| Formula | Symmetry | Case | Theory | Remark | Result |
|---|---|---|---|---|---|
| Fm-3m RbI(110) on I-43d Bi4Si3O12(110) | - | - | r2SCAN+rVV10 with HSE06 band edges | this method missed its lab check | conduction offset (film less substrate) 0.47 eV |
| WCo3 | Pmmn | - | r2SCAN + spin-orbit coupling | - | orbital moments (spins along c, W) 0.015 μB; orbital moments (spins along b, W) 0.000 μB |
| C12H18ClIrO | P-1 | Mössbauer signal from 193Ir nuclei | r2SCAN+rVV10 | - | quadrupole splitting (Ir) 4.68 mm/s; field gradient Vzz (Ir) 28.8 ×10²¹ V/m²; field gradient's asymmetry (Ir) 0.58 |
| Co5Ni7 | Cmmm | - | r2SCAN + spin-orbit coupling | - | magnetic anisotropy constant 0.16 MJ/m³; magnetic anisotropy energy 0.010 meV per magnetic atom; magnetic anisotropy field 0.30 T; magnetic hardness parameter 0.34; bound on the energy product 240 kJ/m³ |
| AgBiAuTe3 | P2_1/m | Mössbauer signal from 197Au nuclei | r2SCAN+rVV10 | - | quadrupole splitting (Au) 3.32 mm/s; field gradient Vzz (Au) 27.4 ×10²¹ V/m²; field gradient's asymmetry (Au) 0.96 |
| LiTiF5 | C2/c | H in an interstitial position (H(i)) | r2SCAN with HSE06 band edges | - | transition level below conduction band (+1/0) 1.00 eV; transition level below conduction band (0/-1) 0.16 eV |
| rock salt-type KBr(001)/NiAl(110) interface | - | - | r2SCAN+rVV10 | - | spacing 3.42 Å |
| LaMn2Pt3 | P6/mmm | - | r2SCAN + spin-orbit coupling | - | orbital moments (spins along c, La) -0.033 μB; orbital moments (spins along c, Mn) 0.005 μB; orbital moments (spins along c, Pt) 0.040 μB; orbital moments (spins along a, La) -0.007 μB; orbital moments (spins along a, Mn) 0.008 μB |
| Fm-3m YN(100) on R-3m KBiS2(11-20) | - | - | r2SCAN+rVV10 with HSE06 band edges | this method missed its lab check | conduction offset (film less substrate) 0.70 eV |
| BiTeSe3 | P2_1/m | mobile holes (h⁺) | HSE06 + spin-orbit coupling | - | Seebeck coefficient at 600 K (doping 1e+18 per cm³) 1 μV/K; Seebeck coefficient at 600 K (doping 1e+19 per cm³) 1 μV/K; Seebeck coefficient at 600 K (doping 1e+20 per cm³) 1 μV/K |
| BaAuZn11 | C2/m | - | r2SCAN | - | quadrupole coupling size (Au) 52.3 MHz; highest NQR line (Au) 26.2 MHz |
| Sc2RhIrAl4 | Amm2 | - | r2SCAN | - | field gradient Vzz (Ir) -10.1 ×10²¹ V/m²; field gradient's asymmetry (Ir) 0.04; quadrupole coupling size (Ir) 199 MHz; highest NQR line (Ir) 99.7 MHz |
| Hg2GeO4 | Fddd | Ge on Hg's site, in equilibrium with the phases into which the crystal would decompose | r2SCAN+rVV10 with HSE06 band edges | further charges may be stable | formation energy with Fermi level at valence band top (charge +2) -1.29 eV; formation energy with Fermi level at valence band top (charge +1) 0.81 eV |
| BaZn2O3 | Immm | Al on the Zn site (Al(Zn)), in the growth that favours it most | r2SCAN with HSE06 band edges | further charges may be stable | formation energy with Fermi level in mid gap -0.18 eV |
| NiPS4 | P-1 | - | r2SCAN+rVV10 shifted to the HSE06 gap | - | refractive index at 589 nm 2.21 |
| NaCaIrH6 | F-43m | mobile holes (h⁺) | HSE06 + spin-orbit coupling | The holes are so heavy that they may hop rather than move in bands, which the calculation assumes | Seebeck coefficient at 900 K (doping 1e+18 per cm³) 916 μV/K; Seebeck coefficient at 900 K (doping 1e+19 per cm³) 717 μV/K; Seebeck coefficient at 900 K (doping 1e+20 per cm³) 519 μV/K; Seebeck coefficient at 900 K (doping 1e+21 per cm³) 320 μV/K |
| orthorhombic perovskite-type YAlO3(010)/W(110) interface | - | - | r2SCAN+rVV10 | this method failed a lab check: a work of adhesion's change between two substrates | work of separation 1.50 J/m²; work of adhesion (at most twice the metal's surface energy) 1.50 J/m²; contact angle 128 degrees |
| SiO2(111) (α-cristobalite type)/Bi(0001) interface | - | - | r2SCAN+rVV10 | this method failed a lab check: a work of adhesion's change between two substrates | work of separation 0.15 J/m²; work of adhesion (at most twice the metal's surface energy) 0.15 J/m²; contact angle 121 degrees |
| Cu2GeS3 | Imm2 | - | r2SCAN | - | rms displacement along one axis at 0 K (Cu) 0.052 Å; rms displacement along one axis at 0 K (Ge) 0.041 Å; rms displacement along one axis at 0 K (S) 0.050 Å |
| Y3Mg3Pt2Au | P-62m | Mössbauer signal from 197Au nuclei | r2SCAN | - | quadrupole splitting (Au) 0.88 mm/s; field gradient Vzz (Au) 8.29 ×10²¹ V/m²; field gradient's asymmetry (Au) 0.00 |
| Ca4CuAuN2 | Amm2 | - | r2SCAN | - | field gradient Vzz (Au) -20.4 ×10²¹ V/m²; field gradient's asymmetry (Au) 0.42 |
| BaLa(BO3)2 | R-3 | - | r2SCAN | - | Curie temperature 48 K; mean field temperature 137 K; Curie Weiss temperature 137 K; magnon bandwidth 625 meV; spin wave stiffness 441 meV Å²; exchange stiffness 1.1 pJ/m |
| BaPd2Au3 | P6/mmm | - | r2SCAN | - | field gradient Vzz (Au) 26.2 ×10²¹ V/m²; field gradient's asymmetry (Au) 0.80; quadrupole coupling size (Au) 346 MHz; highest NQR line (Au) 191 MHz |
| CaPt4Au | F-43m | - | r2SCAN | - | field gradient Vzz (Pt) -16.6 ×10²¹ V/m²; field gradient's asymmetry (Pt) 0.00; field gradient Vzz (Au) 0.00 ×10²¹ V/m² |